rev-vdW-DF2 run on the reaction Hf(NH)Cl4* → Hf(HCl)NCl3* on Hf/N-terminated HfN(100) (remark: this method puts whole depositions too far uphill) finished: ΔEr (each adsorbed species calculated separately) = 2.29 eV
HSE06-D3(BJ)//r2SCAN+rVV10 with a ωB97M-V cluster correction run on α-quartz SiO2(10-10) with 7.6 vicinal silanols per nm², etch step (*O)Si(OH)3 + H2O(g) + H2O(g) → *OH + H2O(g) + Si(OH)4(g) (H2O breaking the last Si-O back bond, with a second H2O as the proton's relay; once the site has reacted with 2 H2O), 1.31 nm² cell (remark: not checked against measurements; other bonds change too) finished: ΔE_rxn with reactants and products at infinite separation = 0.98 eV, ΔE_rxn from isolated reactants to adsorbed products (before desorption) = -0.76 eV
optB88-vdW//rev-vdW-DF2 run on reaction Al(CH3CH(CH2)CH3)(acac)* → Al(CH3CH(CH2)CH3)* + acac* on Al-terminated NiAl(100), acac: acetylacetonate (remark: this method puts whole depositions too far uphill) finished: ΔEr (each adsorbed species calculated separately) = 0.06 eV
optB88-vdW//rev-vdW-DF2 run on the reaction HCOOH* → HCOO* + H* on Rh(211) precovered with 1.7 (MeCp) per nm², 1.78 nm² cell (remark: not checked against measurements; the layer has a lower arrangement that the search missed) finished: ΔEr (each adsorbed species calculated separately) = -1.00 eV